{"formula": "wurtzite ZnO", "sg": "P63mc", "case": "Cu on Zn's site next to Mg on Zn's site, charge +1, spin 1, about C1 symmetry, nucleus: Mg with 4 O at 1.95 to 1.97 Å, part of the defect, 3.29 Å from the atom with the most spin", "xc": "PBEsol on HSE06 geometries", "²⁵Mg NQCC [MHz]": 2.26, "net unpaired spin inside the atomic Voronoi polyhedron [electrons]": 0.000}
{"formula": "MgO", "case": "Li-N pair (Li_Mg–N_O), charge -1, spin 1/2, about C4v symmetry, nucleus: Mg with 5 O at 2.08 to 2.15 Å and 1 N at 2.10 Å, 2.1 Å from the atom with the most spin, mean of 4 alike", "xc": "PBEsol on HSE06 geometries", "²⁵Mg NQCC [MHz]": -5.83, "net unpaired spin inside the atomic Voronoi polyhedron [electrons]": -0.002}